{"compound": "ZnInGaO4 (indium gallium zinc oxide)", "space_group": "R3m", "system": "Ag substituting for In (Ag_In)", "method": "DD-RSH-CAM", "300 K emission peak width (FWHM) for capture of a VBM hole by the -1 charge state [eV]": 0.57}
{"compound": "substitutional H on an O site in amorphous indium zinc oxide (In/Zn = 1/3)", "system": "site average", "method": "HSE06 (relaxed in HSE06) + transition-state theory with r2SCAN prefactors", "remark": "a learned potential made the glass; not checked against measurements; only 10 of 21 sites gave a value; in r2SCAN it would probably ionise first at some sites", "order of magnitude (log10) of the per-second rate of the lowest-barrier H hop among the metals at 100 °C, charge state +1": -5.0, "order of magnitude (log10) of the per-second rate of the lowest-barrier H hop among the metals at 250 °C, charge state +1": 0.4, "order of magnitude (log10) of the per-second rate of the lowest-barrier H hop among the metals at 400 °C, charge state +1": 3.3}
{"compound": "N in place of one Mo atom in the top plane of the stepped Mo(321) surface", "system": "N relaxes off the site", "method": "rev-vdW-DF2", "remark": "this method missed its lab check on pure metals; metastable, as the impurity lies lower away from the site", "N-on-Mo defect formation energy E_f (chemical potentials: gas-phase NH3 − 3/2 H2 for N, elemental solid for Mo) [eV]": -0.46, "impurity segregation energy, E(this site) − E(same site type 4.0 Å deep) [eV]": -2.67}
{"compound": "α-cristobalite SiO2(101) surface with 4.9 single silanol groups per nm²", "system": "band of the O-H stretch of OH bonded to Hf and Si (one mode per cell) at the reacting site before the step Hf-O-H* + SiH3(NiPr2) → Hf-O-SiH3* + HNiPr2 (earlier: HfCl4 binds at O-H and loses Cl as HCl, then H2O replaces the grafted group's Cl with OH, releasing HCl (three times)), 1.6 nm² supercell", "method": "r2SCAN+rVV10", "average interatomic distance in the bonds that stretch [angstrom]": 0.969, "bond-parallel Cartesian force constant k∥ between the two bonded atoms [eV/Å²]": 46.2}
{"compound": "free-standing α-PbO2-type (Pbcn) TiO2(001) slab with 3 cation layers", "system": "indexed with a = 4.5 Å, b = 5.5 Å, c = 4.9 Å, no adsorbates", "method": "HSE06 on r2SCAN+rVV10 geometries", "remark": "not checked against measurements; the k-mesh can miss a band edge", "ionisation energy (mean of both faces) [eV]": 7.68, "electron affinity averaged over both surfaces [eV]": 3.98, "computed electronic band gap (counting any surface states) [eV]": 3.70}
{"compound": "gas-phase protolysis MoCp(CO)2(NO) + HCOOH → Mo(HCOO)(CO)2(NO) + CpH", "method": "r2SCAN-D4//ωB97X-D3(BJ)", "remark": "the same calculation in ωB97M-V missed its lab check on transition metals' reaction enthalpies", "enthalpy of reaction at 298 K [kJ/mol]": 84.9}
{"compound": "reaction Ru(dmpd)* → Ru* + dmpd* on Ru(10-15)", "system": "dmpd: 2,4-dimethylpentadienyl", "method": "r2SCAN+rVV10//rev-vdW-DF2", "remark": "the same calculation in rev-vdW-DF2 missed its lab check; an earlier saddle may be higher", "forward barrier Ea,fwd, referenced to the adsorbed reactant [eV]": 0.26}
{"compound": "gas-phase dissociative ionization e⁻ + SiF3(NEtMe) → SiF2(NEtMe) + F⁺ + 2 e⁻", "method": "CCSD(T)//ωB97X-D3(BJ)", "remark": "not checked against measurements", "thermodynamic energy threshold E_thr at 0 K [eV]": 24.38}
{"compound": "fcc Ir(111) / 7 atomic planes of Ta-terminated WC-type TaN(0001) / fcc Ir(111) junction", "system": "bottom-to-top order, 16:13:16 commensurate interface supercell (surface cells per layer), max. strain 1.8%, layer-to-layer twist of close-packed rows 14°, then 14°, top electrode twinned with respect to the bottom one", "method": "PBEsol + Landauer transport", "remark": "the same calculation in r2SCAN missed its lab check on sharp joins of pure metals; an idealized interface", "resistance–area product (RA) [fΩ m²]": 45.6, "mean electron reflectivity [%]": 98.9, "areal Landauer conductance [×10¹⁵ S/m²]": 0.02170}
{"compound": "monoclinic hafnium oxide", "space_group": "P21/c", "system": "interstitial Co atom (Co_i), charge +3, spin 1, about Ci symmetry, nucleus: Co with 4 O at 1.82 to 1.84 Å and 2 Hf at 2.59 Å, part of the defect and with the most spin", "method": "DD-PBE0 on HSE06 geometries", "site spin magnetisation (Voronoi-cell integration) [electrons]": 1.866}
{"compound": "rutile TiO2 codoped with 2 Al_Ti and 2 Ta_Ti per 8 f.u.", "system": "lowest arrangement found, stress-free, space group Imma", "method": "r2SCAN+rVV10", "remark": "not checked against measurements", "maximum O displacement from the ideal position [angstrom]": 0.07}
{"compound": "amorphous Al2O3 with 7.2 OH groups/nm²", "system": "surface O atom (bonded to 3 Al; accepting an H bond from O; 2.9 Å below the adsorbate-free surface's top heavy atom) beside intact adsorbed BCl3, coverage 0.90 × 10¹⁴ cm⁻²", "method": "r2SCAN+rVV10", "remark": "one small patch, and a learned potential made the glass; the surface is metastable, as it has a lower form; a bond of the surface opens", "minimum O–Al bond length [angstrom]": 1.77, "distance from O to its farthest bonded Al neighbor [angstrom]": 1.91, "r(H···A) as hydrogen-bond acceptor from O–H [angstrom]": 1.74}